| formula | symmetry | case | theory | remark | result |
|---|---|---|---|---|---|
| sapphire (Al2O3) | - | Ge–vacancy defect pair (Ge_Al–V_O), most stable geometry for each charge state | DD-r2SCAN | not checked against measurements | (0/-) thermodynamic transition level above the valence band edge 7.45 eV; rate of change with pressure of ET − EV for the (0/-1) level 25 meV/GPa; rate of change with pressure of EC − ET for the (0/-1) level 26 meV/GPa |
| cristobalite-like GeSe2 | I-42d, No. 122 | Se-site H (H_Se), best-case growth conditions for incorporation, μ_H = -0.71 eV and μ_Se = -0.42 eV with the elemental standard states as zero | r2SCAN+rVV10 with HSE06 band edges | not checked against measurements | formation energy E_f of the defect with charge +1 for a Fermi level at the top of the valence band 1.14 eV; formation energy E_f of the defect with charge 0 for a Fermi level at the top of the valence band 1.89 eV; formation energy E_f of the defect with charge -1 for a Fermi level at the top of the valence band 2.88 eV; midgap formation energy 1.69 eV |
| amorphous InGaZnO4 generated with a cooling rate of 3 K/ps | - | O atom (bonded to 2 In and 1 Ga; 3.89 Å from the defect) at an O vacancy holding one H (charge +1; as H on metal; the missing O was bonded to 1 In and 2 Ga; nearest metals Ga at 1.5 Å, Ga at 2.0 Å, In at 2.5 Å, In at 3.2 Å and Ga at 3.6 Å) | r2SCAN meta-GGA | such values missed their lab check; a learned potential made the glass; includes a lasting rearrangement of the glass | ¹⁷O quadrupole coupling C_Q (eQV_zz/h) 4.75 MHz; quadrupolar asymmetry parameter ηQ 0.49 |
| BBr3 on clean Cu(111) | - | 1.14 intact molecules per nm² | rev-vdW-DF2 | the same calculation in r2SCAN+rVV10 missed its lab check; at best metastable, as a reacted form is lower in r2SCAN+rVV10 | energy of adsorption, negative when adsorption is favorable -0.97 eV |
| bare Cu2O(111) surface | - | ordered monolayer of the alcohol C8H18O (R-OH → RO* + H*, R = octyl, H* on a surface anion), 3.23 molecules per square nanometre, with 1 in the computational cell | rev-vdW-DF2 | not checked against measurements; a non-stoichiometric surface may be more stable; protons moved, so the layer isn't quite the equation's product; includes a rearrangement of the surface | monolayer formation energy per molecule from the uncoated substrate and the vapor (negative values favorable) -1.76 eV; area-normalized reaction energy with respect to the uncoated substrate and the vapor (negative values favorable) -5.7 eV/nm² |
| NiAl | Pm-3m | Zn migration by the vacancy mechanism, on Ni's site, paired with a vacancy of Ni | RPBE on r2SCAN geometries | not checked against measurements | solute–vacancy binding enthalpy at 0 K (positive when the pair is bound) 0.06 eV |
| the gas-phase reaction Si3H8 + NH3 → SiH2(SiH3)(NH2) + SiH4 | - | - | transition-state theory on r2SCAN-D4//PBE0-D3(BJ) | not checked against measurements; the barrier from the reactants' complex may be much higher | log10 of the reaction frequency per molecule (s⁻¹) in 100 Pa of co-reactant at 200 °C -13.4; log10 of the reaction frequency per molecule (s⁻¹) in 100 Pa of co-reactant at 300 °C -10.5; log10 of the reaction frequency per molecule (s⁻¹) in 100 Pa of co-reactant at 400 °C -8.5 |
| monoclinic (P21/c) HfO2 with Zr on 50% of the cation sites | - | stress-free, one quasi-random Hf16Zr16O64 cell | HSE06 hybrid DFT | - | shortest pseudocubic lattice parameter 5.138 Å; median of the three pseudocubic lattice parameters 5.186 Å; longest pseudocubic lattice constant 5.313 Å |
| Ru(CH2CHCHCH2)* + O* → Ru* + CH2CHCHCH2O* on Ru(10-11) | - | - | r2SCAN+rVV10//rev-vdW-DF2 | this method puts whole depositions too far uphill | surface reaction energy ΔE, each adsorbate in its own cell 0.70 eV |
| fluorinated monoclinic ZrO2(-111) surface at a F coverage of 18.0 nm⁻² | - | reaction Zr(HCOO)* + 3 F* → Zr vacancy + ZrF3(HCOO)(g) at a top Zr atom (originally bonded to already come out onto the surface, 6.4 Å from its site, and has 6 F), surface: rebuilt, cell area: 1.33 nm² | RPBE//r2SCAN+rVV10 | not checked against measurements; includes a rearrangement of the surface; the surface has many rebuilt forms, and lower ones may exist; the surface is metastable, as it has a lower form | etch product desorption energy 0.01 eV |
| SiO2(101) (α-cristobalite, single SiOH: 4.9 nm⁻²) | - | S atom (in a molecule with no bond to the surface; bonded to H and C; accepting an H bond from O) of intact adsorbed BuSH, surface coverage 0.61 nm⁻² | PBEsol ΔSCF on r2SCAN+rVV10 geometries | not checked against measurements | core-level S 2p3/2 binding-energy shift (relative to S bonded to H and C in gaseous BuSH) -0.08 eV |
| amorphous In-Ga-Zn-O (In:Ga:Zn = 1:3:2) | - | Ga atom (with a share of the trapped electrons; neighbours O at 1.86, 1.87 and 1.89 Å; nearest metal Ga at 2.40 Å; 2.95 Å from the defect) at interstitial H (charge -1; as a hydroxyl; nearest metals Zn at 2.6 Å, In at 2.6 Å, In at 2.7 Å, Ga at 3.0 Å and Ga at 3.1 Å) | HSE06 on r2SCAN geometries | such values missed their lab check; a learned potential made the glass; metals trap two of the electrons, and in HSE06 such forms are almost never as stable as charge +1 | C_Q(⁷¹Ga) -17.5 MHz; quadrupolar asymmetry parameter ηQ 0.60 |
| surface reaction Co(CO)2_ads → Co(CO)_ads + CO_ads at the Al/Co-terminated (110) surface of CoAl | - | - | rev-vdW-DF2 | this method missed its lab check | transition-state energy relative to the adsorbed reactant 0.57 eV |
| Br adatom on Si-terminated Mo5Si3(110) | - | - | rev-vdW-DF2 | - | vibrational zero-point energy change accompanying adsorption 0.02 eV; Bader charge on the adsorbate (net) -0.46 e; change in work function due to adsorption of one adsorbate per 1.01 nm² 0.01 eV; top harmonic vibrational frequency of the adsorbed species 170 cm-1 |
| diamond (C) | - | substitutional Mo (Mo_C), total spin moment of 1 μB in the +1 charge state and 2 μB in the 0 charge state | HSE06 hybrid DFT | other motions may carry the capture; such barriers missed their lab check, and real ones can be far lower | Marcus barrier for valence-band hole capture by the 0 charge state 1.16 eV |
| amorphous gallium-zinc oxide (1:1 Ga:Zn) | - | O atom (neighbours Ga at 1.85 Å (which has 4 O), Ga at 1.86 Å (5 O), Ga at 1.96 Å (4 O); 2.92 Å from the defect) at an O vacancy (charge +1; the missing O was bonded to 2 Ga and 1 Zn; nearest metals Ga at 1.8 Å, Ga at 1.9 Å, Zn at 2.6 Å, Ga at 3.5 Å and Ga at 3.8 Å) | r2SCAN meta-GGA | a learned potential made the glass; this form is never the stable one in HSE06 | s-orbital spin population in the atom's PAW sphere 0.004 electrons; np↑ − np↓ within the atomic PAW sphere 0.050 electrons |